Calculated properties

Formula, Symmetry, Case, Functional, Result
tungsten digermanide (WGe2), I4/mmm, -, SevenNet-0 (machine-learned potential), elastic stiffness constant C44 34.57 GPa; Voigt-Reuss-Hill Poisson ratio ν_VRH 0.375; longitudinal sound velocity vl (polycrystalline) 4.386 km s⁻¹; polycrystalline transverse sound velocity 1.962 km s⁻¹; θD from elastic constants 264.2 K
CoGe4Ni, P4/mmm, -, PET-OMat-S (machine-learned potential), elastic stiffness constant C44 31.74 GPa; highest Γ-point phonon frequency of the simulation cell 244.9 cm-1
ordered Cd0.25Zn0.75Se0.25S0.25Te0.5, P3m1, 1 + 1 superlattice, PET-OMat-S+D3(BJ) (machine-learned potential), elastic stiffness constant C44 13.54 GPa; highest Γ-point phonon frequency of the simulation cell 287.2 cm-1; Voigt-Reuss-Hill Poisson ratio ν_VRH 0.351; longitudinal sound velocity vl (polycrystalline) 3.683 km s⁻¹; polycrystalline transverse sound velocity 1.762 km s⁻¹; θD from elastic constants 199.1 K
ordered Hg0.5Zn0.5Se0.5S0.5, R3m, 1 + 1 superlattice, Stillinger-Weber (force field), elastic stiffness constant C44 25.22 GPa; highest Γ-point phonon frequency of the simulation cell 425.2 cm-1; Voigt-Reuss-Hill Poisson ratio ν_VRH 0.334; longitudinal sound velocity vl (polycrystalline) 3.943 km s⁻¹; polycrystalline transverse sound velocity 1.967 km s⁻¹; θD from elastic constants 228.5 K